We ran r²SCAN+rVV10//rev-vdW-DF2 on the reaction CH2OH* → HCHO* + H* on Al-terminated Al3Ti(110) (remark: the same calculation in rev-vdW-DF2 missed its lab check) and found that its activation energy from the adsorbed reactant is 0.71 eV.

We ran r²SCAN+rVV10//rev-vdW-DF2 on loss of one Br atom from adsorbed SiBr2I to the surface, forming SiBrI* and Br*, on Si-terminated NbSi2(10-12) (remark: the same calculation in rev-vdW-DF2 missed its lab check) and found that its activation energy from the adsorbed reactant is 0.26 eV.

When the dissociation of Ru(acac)3* into Ru(acac)2* and acac* on Ru(0001) with 5.0 preadsorbed H atoms per nm² (1.59 nm² cell, acac: acetylacetonate) is calculated with RPBE//rev-vdW-DF2 (remark: the search may have missed a lower arrangement of the layer; DFT didn't follow the whole path; the reactant is unbound in this method, so this means little), the activation energy from the adsorbed reactant is 0.24 eV.

We ran rev-vdW-DF2 on the reaction SiH2F* → SiHF* + H* on Mo/Si-terminated tetragonal MoSi2(110) (remark: this method missed its lab check) and found that its activation energy from the adsorbed reactant is 0.34 eV.

We ran r²SCAN+rVV10//rev-vdW-DF2 on the reaction WH2(Cp)* → WH2* + (Cp)* on W(110) (remark: the same calculation in rev-vdW-DF2 missed its lab check; DFT didn't follow the whole path) and found that its activation energy from the adsorbed reactant is 1.47 eV.

We ran rev-vdW-DF2 on SiH2Cl2* dissociation to SiH2Cl* + Cl* on Si-terminated PtSi(011) (cell axes ordered b < a < c) (remark: this method missed its lab check) and found that its activation energy from the adsorbed reactant is 0.43 eV and its TS energy vs. gas-phase reactant is 0.07 eV.

We ran optB88-vdW//rev-vdW-DF2 on CHNH(a) → CNH(a) + H(a) on NiSi(111)-Ni/Si (remark: the same calculation in rev-vdW-DF2 missed its lab check) and found that its activation energy from the adsorbed reactant is 1.60 eV.

We ran r²SCAN+rVV10//rev-vdW-DF2 on the reaction Al(dmap)(CH3)* → Al(CH3)* + dmap* on Al-terminated θ-CuAl2(001) (dmap: 1-dimethylamino-2-propoxide) (remark: the same calculation in rev-vdW-DF2 missed its lab check; the surface itself rearranges) and found that its activation energy from the adsorbed reactant is 0.82 eV.

When the reaction CH3* → CH2* + H* on N-terminated ε-TaN(10-11) is calculated with r²SCAN+rVV10//rev-vdW-DF2 (remark: the same calculation in rev-vdW-DF2 missed its lab check), the activation energy from the adsorbed reactant is 0.57 eV.

When CH3C(CH3)NC(CH3)(O)O* → CH3C(CH3)NC(CH3)O* + O* on Cu(111) is calculated with rev-vdW-DF2 (remark: this method missed its lab check), the activation energy from the adsorbed reactant is 0.28 eV.

We ran optB88-vdW//rev-vdW-DF2 on the SiH2CH3* → CH3* + SiH2* step on Si-terminated RhSi(011), MnP prototype, with b < a < c (remark: the same calculation in rev-vdW-DF2 missed its lab check) and found that its activation energy from the adsorbed reactant is 0.82 eV.

When C2H5* → CH3CH* + H* on Pt(111) is calculated with rev-vdW-DF2 (remark: this method missed its lab check), the activation energy from the adsorbed reactant is 0.71 eV.

When CH2C* dissociation to CHC* + H* on Si-terminated IrSi(011) (cell axes ordered b < a < c) is calculated with RPBE//rev-vdW-DF2, the activation energy from the adsorbed reactant is 1.28 eV.

We ran r²SCAN+rVV10//rev-vdW-DF2 on the reaction Ti(CH3)* → Ti* + CH3* on Al-terminated γ-TiAl(110) (remark: the same calculation in rev-vdW-DF2 missed its lab check; the energy of spin polarization is rev-vdW-DF2's; may be too high, as its change with spin is borrowed; the slab's lower magnetic state isn't used) and found that its activation energy from the adsorbed reactant is 1.19 eV.

When the reaction AlHCl* → AlCl* + H* on Al/Ir-terminated IrAl(110) is calculated with RPBE//rev-vdW-DF2 (remark: a bond is so stretched that an adsorbate may be little more than its pieces), the activation energy from the adsorbed reactant is 0.13 eV.

When CCOH* → CCO* + H* on Ir(211) is calculated with optB88-vdW//rev-vdW-DF2 (remark: the same calculation in rev-vdW-DF2 missed its lab check), the activation energy from the adsorbed reactant is 1.12 eV.

We ran r²SCAN+rVV10//rev-vdW-DF2 on the reaction cyclo[CH2CH2CH2CH2CH2CH2]* → cyclo[CH2CH2CH2CH2CH2CH]* + H* on Mo/N-terminated β-Mo2N(001) (remark: the same calculation in rev-vdW-DF2 missed its lab check) and found that its activation energy from the adsorbed reactant is 0.73 eV and its TS energy vs. gas-phase reactant is -0.09 eV.

We ran optB88-vdW//rev-vdW-DF2 on MoOI* → MoO* + I* on Mo(111) (remark: the same calculation in rev-vdW-DF2 missed its lab check) and found that its activation energy from the adsorbed reactant is 0.53 eV.

When the surface reaction cyclo[C(CHCH)CHCHCHCH](ads) → cyclo[C(CHC)CHCHCHCH](ads) + H(ads) on Co(0001) is calculated with optB88-vdW//rev-vdW-DF2 (remark: the same calculation in rev-vdW-DF2 missed its lab check), the activation energy from the adsorbed reactant is 0.51 eV.

We ran optB88-vdW//rev-vdW-DF2 on the reaction Ru(EtCp)2* → Ru(cyclo[C(CHCH3)CHCHCHCH])(EtCp)* + H* on Al-terminated RuAl(100) (remark: the same calculation in rev-vdW-DF2 missed its lab check) and found that its activation energy from the adsorbed reactant is 1.27 eV and its TS energy vs. gas-phase reactant is 0.39 eV.

When the surface reaction SiH3* → SiH2* + H* on the Ni-terminated δ-Ni2Si(100) surface (axes b < a < c) is calculated with r²SCAN+rVV10//rev-vdW-DF2 (remark: the same calculation in rev-vdW-DF2 missed its lab check; the top lies below the separated reactants or products), the activation energy from the adsorbed reactant is 0.42 eV.

We ran r²SCAN+rVV10//rev-vdW-DF2 on loss of one H atom from adsorbed AlH(CH3)I to the surface, forming Al(CH3)I* and H*, on Al-terminated Al3Ta(110) (remark: the same calculation in rev-vdW-DF2 missed its lab check; the top lies below the separated reactants or products) and found that its activation energy from the adsorbed reactant is 0.48 eV and its TS energy vs. gas-phase reactant is -1.84 eV.

When the reaction SiH2F2* → SiHF2* + H* on Si-terminated C49-TiSi2(021) (axes a < c < b) is calculated with RPBE//rev-vdW-DF2 (remark: the reactant is unbound in this method, so this means little), the activation energy from the adsorbed reactant is 0.16 eV.

We ran optB88-vdW//rev-vdW-DF2 on the reaction Ti(N(CH3)2)2Cp(NH)* → Ti(HN(CH3)2)(N(CH3)2)CpN* on N/Ti-terminated TiN(100) (remark: the same calculation in rev-vdW-DF2 missed its lab check; a much lower path may exist) and found that its activation energy from the adsorbed reactant is 2.11 eV.

When the elementary step CH3C* → CH3* + C* on TaSi2(10-12) with Si termination is calculated with r²SCAN+rVV10//rev-vdW-DF2 (remark: the same calculation in rev-vdW-DF2 missed its lab check; the surface itself rearranges), the activation energy from the adsorbed reactant is 2.15 eV.

When the reaction CH3CH(CH2)OH* → CH3CH(CH)OH* + H* on Rh(111) is calculated with r²SCAN+rVV10//rev-vdW-DF2 (remark: the same calculation in rev-vdW-DF2 missed its lab check; the slab's lower magnetic state isn't used), the activation energy from the adsorbed reactant is 0.30 eV.

We ran RPBE//rev-vdW-DF2 on Al(CH3CH(CH2)CH3)2I* → Al(CH3CH(CH2)CH3)I* + CH3CH(CH2)CH3* on the Al/Sc-terminated Al3Sc(111) surface (remark: an adsorbate has partly split) and found that its activation energy from the adsorbed reactant is 0.79 eV.

We ran rev-vdW-DF2 on the bond scission of adsorbed SiH3SiH2 that gives SiH3* and SiH2* on the Si-terminated (111) surface of NiSi2 (remark: this method missed its lab check) and found that its activation energy from the adsorbed reactant is 0.66 eV.

We ran r²SCAN+rVV10//rev-vdW-DF2 on CH3C(O)O* → CH2C(O)O* + H* on Ni(111) (remark: the same calculation in rev-vdW-DF2 missed its lab check) and found that its activation energy from the adsorbed reactant is 1.25 eV.

We ran RPBE//rev-vdW-DF2 on SiI3CH3(a) → SiI2CH3(a) + I(a) on the Si-terminated (112) face of the tetragonal polymorph of WSi2 (remark: the reactant is unbound in this method, so this means little) and found that its activation energy from the adsorbed reactant is 0.31 eV.

When the reaction SiF3* → SiF2* + F* on Si-terminated Mo3Si(110) is calculated with RPBE//rev-vdW-DF2, the activation energy from the adsorbed reactant is 0.49 eV.

When the reaction CHNH* → CH* + NH* on Si-terminated Mo5Si3(110) is calculated with optB88-vdW//rev-vdW-DF2 (remark: the same calculation in rev-vdW-DF2 missed its lab check), the activation energy from the adsorbed reactant is 1.04 eV.